Within B2GP-PLYP-D3(BJ)//ωB97X-D3(BJ), gaseous PH2(vinyl) (name: vinylphosphine) (remark: not checked against measurements) is found to have an ionisation energy (vertical) of 9.69 eV and an adiabatic ionization potential of 8.61 eV.
Within B2GP-PLYP-D3(BJ)//ωB97X-D3(BJ), gaseous Ti(NMe2) (name: (dimethylamido)titanium) (remark: not checked against measurements; a ground state's spin is unsure) is found to have an ionisation energy (vertical) of 6.00 eV, an E(neutral) − E(anion) with both at the neutral equilibrium geometry of 0.61 eV and an adiabatic EA of 0.68 eV.
Within B2GP-PLYP-D3(BJ)//ωB97X-D3(BJ), gaseous Zn(NH2) (name: amidozinc) (remark: not checked against measurements) is found to have an ionisation energy (vertical) of 8.00 eV, an adiabatic ionization potential of 7.96 eV, an E(neutral) − E(anion) with both at the neutral equilibrium geometry of 1.07 eV, an adiabatic EA of 1.17 eV and an anion vertical electron detachment energy (VEDE) of 1.25 eV.
gaseous Ta(NtBu)Cl3 (name: (tert-butylimido)trichlorotantalum) was studied in ωB97M-V//ωB97X-D3(BJ) (remark: not checked against measurements), where its ionisation energy (vertical) equals 9.61 eV, its adiabatic ionization potential equals 9.11 eV, its E(neutral) − E(anion) with both at the neutral equilibrium geometry equals 0.84 eV, its adiabatic EA equals 1.26 eV and its anion vertical electron detachment energy (VEDE) equals 1.85 eV.